DFT results

GGA-PBEsol gives a thin film exposing the (110) face of LaCd (~11 Å thick, outermost Cd replaced by Mg) a D(E) averaged from about 0.2 eV below to about 0.2 eV above E$_{F}$ of 1.118 states/eV per atom.